DFT results

| formula | case | theory | remark | binding energy (positive if bound) relative to a free N atom (charge +1 before and after) [eV] |
|---|---|---|---|---|
| an O vacancy with added N near the interface of monoclinic HfO2(001) on amorphous SiO2 | 1.5 Å into the monoclinic HfO2 from interface 1 | HISS | one site in one model; includes a wider rearrangement of the stack; not checked against measurements | 4.00 |